{"compound": "reaction Ru(MeCp)2* → Ru(cyclo[C(CH2)CHCHCHCH])(MeCp)* + H* on Ru(0001)", "method": "harmonic transition-state theory on optB88-vdW//rev-vdW-DF2", "remark": "the same calculation in rev-vdW-DF2 missed its lab check on barriers", "log10 kf(200 °C) in s⁻¹": 8.6, "log10 kf(300 °C) in s⁻¹": 9.5, "log10 kf(400 °C) in s⁻¹": 10.1, "base-10 logarithm of the per-site reverse rate constant in s⁻¹ at 300 °C and unit coverages": -6.8, "log10 of the reactive sticking probability at 300 °C": 0.0}